Calculated properties

Within HSE06@PBE, AlGaF6 (R-3) is found to have a calculated band gap of 8.09 eV.

InAlO3 (Cc) (+1.5% uniaxial strain along [010]) was studied in HSE06@PBE, where its calculated band gap equals 3.77 eV.